- Cu7Zn in P2/m, neutral Cu vacancy defect (site 3 of 5), 32-atom cell: DFT (PBEsol) electronic density of states near the Fermi level (within about 0.4 eV) 0.309 states/eV per atom